At the r2SCAN meta-GGA level, Al$_{i}$ migration in Pd$_2$Si (P$\bar{6}$2m, #189) shows a Bader charge of Al (at the transition state) of 1.98 e, a magnetic moment of Al (at the transition state) of 0 μB, a relaxation volume (at the transition state) of 24.8 Å³, a shortest Al-Pd distance (at the transition state) of 2.35 Å and a shortest Al-Si distance (at the transition state) of 2.43 Å.
According to r2SCAN meta-GGA, C at the N position neighboring S at the N position in AlN (charge 0, atom: Al with 1 C at 1.87 Å, 2 N at 1.87 Å and 1 S at 2.23 Å, 1.9 Å from the defect) has a Bader charge of Al (ground state) of 2.34 e and a change in the Bader charge of Al (from the perfect crystal) of -0.06 e.
At the r2SCAN meta-GGA level, C at the O position neighboring Zn at the Al position in alpha-Al$_2$O$_3$ (R$\bar{3}$c, #167) (in the q = +1 charge state) shows a Bader charge of Al (one atom 2.8 Å from the defect's centre) of 2.50 e, a Bader charge of O (one atom 2.8 Å from the defect's centre, the lower in value of 2 sorts there) of -1.69 e, a Bader charge of O (one atom 2.8 Å from the defect's centre, the higher in value of 2 sorts there) of -1.57 e, a Bader charge of O (one atom 2.9 Å from the defect's centre) of -1.68 e, a Bader charge of O (one atom 3.0 Å from the defect's centre) of -1.68 e and a Bader charge of O (mean over 2 atoms 3.2 Å from the defect's centre) of -1.65 e.
At the r2SCAN meta-GGA level, Al$_{i}$ migration in TaN (P$\bar{6}$2m, #189) shows a Bader charge of Al (in the lowest state) of 2.19 e, a magnetic moment of Al (in the lowest state) of 0 μB, a relaxation volume (in the lowest state) of 15.7 Å³, a shortest Al-N distance (in the lowest state) of 1.80 Å and a shortest Al-Ta distance (in the lowest state) of 2.30 Å.